Crystal	Space group	experiment	Functional	Result
CaNi3Ga2	P6_3/mmc	-	r²SCAN	ρ_calc 6.39 g/cm^3; decomposition energy ΔE_d (compound minus competing phases) 81 meV/atom; cohesive energy per atom 4.00 eV/atom; DOS(E_F) 0.48 per eV per atom
HfBi	Cmcm	-	r2SCAN+rVV10	ρ_calc 13.25 g/cm^3; decomposition energy ΔE_d (compound minus competing phases) -18 meV/atom; cohesive energy per atom 4.90 eV/atom; DOS(E_F) 0.47 per eV per atom
Ba2Si5N8	Pmn21	-	r²SCAN	ρ_calc 4.63 g/cm^3; decomposition energy ΔE_d (compound minus competing phases) -18 meV/atom; cohesive energy per atom 5.75 eV/atom
ordered ScIn0.5Al0.5	Fm-3m	-	r²SCAN	ρ_calc 4.62 g/cm^3; decomposition energy ΔE_d (compound minus competing phases) 53 meV/atom; cohesive energy per atom 3.97 eV/atom; DOS(E_F) 0.46 per eV per atom
sphalerite (ZnS)	-	density = 4 g/cm³ (sphalerite, specific gravity), cohesive energy = 3.17 eV per atom (β, 298 K)	r²SCAN	ρ_calc 4.14 g/cm^3; cohesive energy per atom 3.19 eV/atom
NbNiAl	Imma	-	r²SCAN	ρ_calc 7.06 g/cm^3; decomposition energy ΔE_d (compound minus competing phases) -14 meV/atom; cohesive energy per atom 5.39 eV/atom; DOS(E_F) 0.53 per eV per atom
GdFeO3-type YVO3	-	-	r²SCAN	ρ_calc 5.56 g/cm^3; decomposition energy ΔE_d (compound minus competing phases) -41 meV/atom; cohesive energy per atom 6.77 eV/atom
half-Heusler TiFeSb	-	-	r²SCAN	ρ_calc 6.93 g/cm^3; decomposition energy ΔE_d (compound minus competing phases) 21 meV/atom; cohesive energy per atom 4.31 eV/atom; DOS(E_F) 0.40 per eV per atom
cotunnite-type SrH2	Pnma	density = 3.26 g/cm³ (orthorhombic), cohesive energy = 2.69 eV per atom	r²SCAN	ρ_calc 3.34 g/cm^3; decomposition energy ΔE_d (compound minus competing phases) -573 meV/atom; cohesive energy per atom 2.82 eV/atom
LiMnVO4	Cmcm	-	r2SCAN+U	ρ_calc 3.71 g/cm^3; decomposition energy ΔE_d (compound minus competing phases) -5 meV/atom
Ca2LaRuO6	Pc	-	r2SCAN+rVV10	ρ_calc 5.28 g/cm^3; decomposition energy ΔE_d (compound minus competing phases) -18 meV/atom; cohesive energy per atom 6.02 eV/atom
LiNbO3-type LiUO3	-	-	r²SCAN	ρ_calc 7.62 g/cm^3; decomposition energy ΔE_d (compound minus competing phases) -33 meV/atom; cohesive energy per atom 6.30 eV/atom
CaGa2Se2S2	R-3m	-	r2SCAN+rVV10	ρ_calc 3.92 g/cm^3; cohesive energy per atom 4.04 eV/atom
VO2(B)	C2/m	density = 4.05 g/cm³ (VO2(B))	r2SCAN+U	ρ_calc 4.03 g/cm^3; decomposition energy ΔE_d (compound minus competing phases) 8 meV/atom; DOS(E_F) 0.25 per eV per atom
K2NaCl3	P-3m1	-	r²SCAN	ρ_calc 2.06 g/cm^3; decomposition energy ΔE_d (compound minus competing phases) 17 meV/atom; cohesive energy per atom 3.29 eV/atom
Bi12SnO20	I23	-	r²SCAN	ρ_calc 9.06 g/cm^3; cohesive energy per atom 3.98 eV/atom